Simulation summary

1. HgZn2S3 (space group Fdd2), point defect V_{Hg}^×, mercury chemical potential at its upper limit: r²SCAN ΔM_net 0.0 Bohr magnetons
2. ordered GeTe0.25Se0.75 (space group R3m), point defect V_{Se}^×, selenium chemical potential at its upper limit: r2SCAN+rVV10 ΔM_net 0.0 Bohr magnetons
3. Ca2Fe3O8 (space group P-1), neutral Ca vacancy, Ca-rich: r2SCAN+U ΔM_net 0.0 Bohr magnetons
4. Cr3PdN (space group P-4m2), point defect V_{Pd}^×, palladium chemical potential at its upper limit: r²SCAN ΔM_net 0.2 Bohr magnetons